Calculated properties

Task: estimate the r2SCAN+rVV10 on rescaled r2SCAN geometries result for iodine hopping between interstitial positions in titanium disilicide (TiSi2) [Cmcm] (stable configuration: substitutional I on the Si sublattice plus the ejected Si atom) (remark: not checked against measurements; the lowest interstitial has a host atom off its site, which may take a high barrier to reach; the small cell strains the interstitial, raising its energy; the small cell strains the saddle, raising its energy; a lower path may have been missed; reaching this path from the most stable site may cost more).
Answer: E_m (3D diffusion, without ZPE) 3.39 eV and energy barrier to diffusion in 3D with zero-point vibrational energy from r2SCAN 3.39 eV

Q: What does RPBE on rescaled r2SCAN geometries give for sulfur hopping between interstitial positions in aluminium (Al) [Fm-3m] (remark: not checked against measurements; the barrier differs much at the rougher settings that chose the path)?
A: The E_m (3D diffusion, without ZPE) is 0.45 eV and the energy barrier to diffusion in 3D with zero-point vibrational energy from r2SCAN is 0.42 eV.

Q: What does RPBE on rescaled r2SCAN geometries give for C migration by the interstitial mechanism in ZrB2 [P6/mmm] (on the way C takes a site of B and pushes that atom out) (remark: not checked against measurements)?
A: The E_m (3D diffusion, without ZPE) is 2.35 eV and the energy barrier to diffusion in 3D with zero-point vibrational energy from r2SCAN is 2.29 eV.